Simulation summary

GGA-PBEsol gives Li3Ag2Cu (space group Amm2) (-3% biaxial strain in the (001) plane) a density of states within about 0.2 eV of the Fermi level of 0.328 states/eV per atom and a mean in-plane stress, positive in tension of -2.934 GPa.
r2SCAN+SOC predicts that orthorhombic Au2GaSn2 (space group Cmc2_1) has a density of states within about 0.2 eV of the Fermi level of 0.248 states/eV per atom.
PBEsol+SOC gives tetragonal MnPt4Fe5 (space group P4/m) a density of states within about 0.2 eV of the Fermi level of 0.789 states/eV per atom, a largest spin moment on one atom of 3.264 μB and a largest orbital moment on one atom, in size of 0.068 μB.
r²SCAN predicts that monoclinic Au7Ni3 (space group C2/m) (remark: doubtful) has a density of states within about 0.2 eV of the Fermi level of 0.767 states/eV per atom.
WC gives monoclinic Ga3BN3P (space group Cm) (at 9 gigapascals) a density of states within about 0.2 eV of the Fermi level of 0.029 states/eV per atom.
SCAN+rVV10 gives tetragonal ZrHf4Co (space group P4/mmm) (ε_[001] = -2.4%, uniaxial) a density of states within about 0.2 eV of the Fermi level of 1.064 states/eV per atom.
GGA-PBEsol gives hexagonal Co3Cu (space group P-6m2) (+1.6% (0001) biaxial strain) a density of states within about 0.2 eV of the Fermi level of 0.994 states/eV per atom, a mean Fermi velocity of 2.724 10⁵ m/s, a spin polarisation near the Fermi level of -64.79 %, a largest spin moment on one atom of 1.578 μB, an energy relative to the unstrained cell of 7.273 meV/atom and a mean in-plane stress, positive in tension of 6.795 GPa.
r2SCAN+rVV10 predicts that tetragonal Nb5Se2 (space group I4/mmm) (remark: doubtful) has a density of states within about 0.2 eV of the Fermi level of 0.685 states/eV per atom.
r2SCAN+D3(BJ) predicts that WZr2S4Se2 (space group P-6m2) has a density of states within about 0.2 eV of the Fermi level of 0.381 states/eV per atom.
rev-vdW-DF2 predicts that monoclinic Mo2SnSe6 (space group Cm) ((001) biaxial strain, ε_∥ = -2.4%, ε_⊥ = 0) has a density of states within about 0.2 eV of the Fermi level of 0.328 states/eV per atom, an energy relative to the unstrained cell of 9.785 meV/atom and a mean in-plane stress, positive in tension of -2.933 GPa.
rSCAN gives rocksalt YS a density of states within about 0.2 eV of the Fermi level of 0.443 states/eV per atom and a mean Fermi velocity of 8.933 10⁵ m/s.
GGA-PBEsol gives monoclinic CuZr (space group Cm) a density of states within about 0.2 eV of the Fermi level of 1.005 states/eV per atom.